(0001) surface of β-Si₃N₄ with NH₂ and NH coverages of 6.0 and 6.0 nm⁻², Zr atom (in Cl2H2NZr; bonded to N and 2 Cl, and to 4 N of the surface) of the adsorbed product of the step N-ZrCl3* + NH3 → N-ZrCl2(NH2)* + HCl (earlier: ZrCl4 binds at N-H and loses Cl as HCl), coverage 0.67 per nm² by r²SCAN+rVV10 (remark: the product may have lower forms) => length of the Zr–N bond 2.07 Å, length of the shortest zirconium–chlorine bond 2.52 Å, longest Zr-Cl bond distance 2.56 Å, closest Zr–N contact distance to the surface 2.16 Å, longest Zr–N bond length to the surface 2.65 Å, Δz above the uppermost heavy atom of the adsorbate-free surface 0.7 Å